Computed values

According to r2SCAN molecular dynamics, one impact of a neutral 25 eV Ne atom on pristine monoclinic HfO$_2$(-111) (normal impact, in-plane distance from the aim point 0.80 Å for O (depth 1.2 Å) and 1.59 Å for Hf (depth 1.2 Å), sample at 0 K, depths referenced to the topmost host atom, negative outward) (remark: one trajectory, not a mean) has a distance between the projectile and the closest atom at time 27.1 fs of 1.71 angstrom, a distance between the projectile and the closest atom at time 35.6 fs of 1.94 angstrom, a distance between the projectile and the closest atom at time 68 fs of 1.75 angstrom, a distance between the projectile and the closest atom at time 100.6 fs of 2.11 angstrom, a distance between the projectile and the closest atom at time 127.2 fs of 2.24 angstrom and a distance between the projectile and the closest atom at time 211.2 fs of 2.19 angstrom.

At the r2SCAN+rVV10 level, the band of the rock of CH3 bonded to Ga (the lower in wavenumber of 2 such; 2 modes per cell) at the reacting site after the step Hf-O-H* + GaMe3 → Hf-O-GaMe2* + CH4 (earlier: HfCl4 binds at O-H and loses Cl as HCl, then H2O replaces the grafted group's Cl with OH, releasing HCl (three times)) on α-cristobalite SiO2(101) with 4.9 single silanols per nm² (1.6 nm² cell) (remark: such values missed their lab check in r2SCAN+rVV10; the product may have lower forms) shows a harmonic freq. (intensity-weighted avg.) of 691 cm^-1 and a harmonic wavenumber ν̃ of the deuterated analogue (D instead of H) of 520 cm^-1.